First-principles data

1. amorphous InGaZnO4 (cooled at 270 K/ps), In atom (neighbours O at 2.07, 2.12, 2.17, 2.18 and 2.20 Å; nearest metal In at 3.29 Å; 6.44 Å from the defect) at an O vacancy holding one H (charge 0; as H on metal; the missing O was bonded to 2 In and 1 Zn; nearest metals In at 2.0 Å, Zn at 2.1 Å, In at 2.6 Å, Ga at 3.2 Å and Ga at 3.3 Å): HSE06 on r2SCAN geometries (remark: a learned potential made the glass; it may ionize in a larger cell; this form is never the stable one in HSE06) s contribution to the local spin moment in the PAW sphere 0.009 electrons, p contribution to the atom's net spin in its projector augmented-wave (PAW) sphere 0.003 electrons, d spin density integrated over the atom's PAW sphere 0.000 electrons